CoRuNiSi6 (P3m1)
functional: HSE12s
density of states within about 0.2 eV of the Fermi level: 0.260 states/eV per atom

Mn6ZnSnN2 (P4/mmm), under uniaxial strain of +3% in the [100] direction, other dimensions fixed
functional: PBEsol+DMFT
largest lasting moment of a d shell in the paramagnet: 3.285 μB
largest instantaneous moment of a d shell: 3.500 μB

CaNb2S6 (C2/m), -2% strain applied along the [100] axis
functional: TASK
calculated smallest direct gap: 1.539 eV

Co3Ga2In2 (R-3m)
functional: SOGGA
remark: doubtful: it includes the strain energy of another functional's geometry
formation energy: -0.06 eV/atom

Hf2CN4 (P-3m1), (0001) biaxial strain, ε = +1%
functional: HSE06+BSE
binding energy of the lowest direct exciton: 0.348 eV
refractive index at 589 nm with excitons: 2.547

In3Ga2BP6 (P3m1)
functional: r2SCAN
volume: 21.5 Å³/atom

NiAu2 (C2/m), at 16 GPa
functional: PBEsol
density of states within about 0.2 eV of the Fermi level: 0.754 states/eV per atom
spin polarisation near the Fermi level: -25.34 %
largest spin moment on one atom: 0.193 μB

BeZn4Te5 (I-4)
functional: LDA
calculated band gap: 1.79 eV

elpasolite Cs2NaYbCl6
functional: SOGGA11-X
remark: 4f levels left out
calculated smallest direct gap: 8.405 eV

OsS2Cl12 (C2/m), in the unit cell of OsS2Br12
functional: HSE06
remark: doubtful: the result may have an error that comes from the set-up or the analysis
largest spin moment on one atom: 1.415 μB

WNiCoCu (F-43m)
functional: PBEsol
formation energy: 0.11 eV/atom

Ba2LaTaO6 (R-3), +1.5% strain applied along the [1-100] axis
functional: BEEF-vdW
remark: doubtful: the cells may differ in a second way, such as a distortion that only some of them made, so their differences needn't come from the stated change
calculated band gap: 3.67 eV

BaSn2 (P6/mmm)
functional: WC
remark: doubtful
mean Fermi velocity: 5.833 10⁵ m/s

KLiZnS2 (I-4m2)
functional: PBEsol
volume: 20.0 Å³/atom

MgY2Ag (Fm-3m)
functional: RPA@r2SCAN
energy relative to the P4/mmm structure: 33.70 meV/atom

FePd6Ni2 (Fmmm), -1.2% biaxial strain in the (001) plane
functional: BEEF-vdW
magnetic moment: 0.73 μB/atom